* SrMg₂PtIn (I4mm): OFR2 formation energy per atom -0.55 eV atom⁻¹
* L10 IrMn (P4/mmm), [110], [001] shear strain component = +3.6%: r2SCAN net spin moment 0.00 μ_B/atom
* CaLaNi₂Si₄ (Amm2), P = 4 GPa: r2SCAN (remark: without LO-TO splitting) ω_max(Γ) 412 cm-1
* cubic GaN: r2SCAN highest Gamma-point phonon wavenumber of the calculated cell 686.1 cm-1